Computed values

## Ag2Zr(BO3)2 (C2/m)
r2SCAN shifted to the HSE06 gap results
refractive index (589 nm, 24° from c): 1.90
n_b(589 nm): 1.98
refractive index at 589 nm in a direction 11° from the a axis: 2.02

## Sr2MgMoN4 (Pmmn)
r2SCAN shifted to the HSE06 gap results
refractive index for 589 nm light polarised parallel to the a-axis: 2.44
n_b(589 nm): 2.53
index of refraction along c at a wavelength of 589 nm: 2.44

## ZnGeF6 (P-31c)
r2SCAN shifted to the HSE06 gap results
ordinary-ray index of refraction at a wavelength of 589 nm: 1.47
index of refraction along c at a wavelength of 589 nm: 1.48

## Ba6Bi3As (P2_1/c)
r2SCAN shifted to the HSE06 gap with spin–orbit coupling results
n_b(589 nm): 3.21
refractive index at 589 nm in a direction 8° from the a axis: 3.21
n (λ = 589 nm, E nearly ⊥ ab): 3.40

## Li4BiSc3S8 (R-3m)
r2SCAN shifted to the HSE06 gap results
ordinary-ray index of refraction at a wavelength of 589 nm: 2.84
index of refraction along c at a wavelength of 589 nm: 2.59

## CaMg2OsH8 (P-3m1)
r2SCAN shifted to the HSE06 gap results
ordinary-ray index of refraction at a wavelength of 589 nm: 2.14
index of refraction along c at a wavelength of 589 nm: 2.11

## C4H26B14N4O26 (P-1)
r2SCAN+rVV10 shifted to the HSE06 gap results
principal refractive index at 589 nm (37° from b): 1.50
refractive index (589 nm, 43° from c): 1.54
refractive index at 589 nm in a direction 28° from the a axis: 1.56

## NaGdIn2Br6 (C2)
r2SCAN+rVV10 shifted to the HSE06 gap results
refractive index (589 nm, 32° from c): 1.94
refractive index at 589 nm in a direction 49° from the a axis: 1.98
n_b(589 nm): 2.00

## Cs4Y3ScSe8 (R-3m)
r2SCAN+rVV10 shifted to the HSE06 gap results
ordinary-ray index of refraction at a wavelength of 589 nm: 2.50
index of refraction along c at a wavelength of 589 nm: 2.40

## NaHfAsSe (R3m)
r2SCAN shifted to the HSE06 gap results
ordinary-ray index of refraction at a wavelength of 589 nm: 5.24
index of refraction along c at a wavelength of 589 nm: 3.51

## C10H18MnN4O10 (C2/m)
r2SCAN+U+rVV10 shifted to the HSE06 gap results
n_b(589 nm): 1.49
refractive index (589 nm, 21° from c): 1.79
refractive index at 589 nm in a direction 13° from the a axis: 1.82

## BaPrSn2S6 (Pmc2_1)
r2SCAN shifted to the HSE06 gap results
refractive index for 589 nm light polarised parallel to the a-axis: 2.95
n_b(589 nm): 2.96
index of refraction along c at a wavelength of 589 nm: 2.97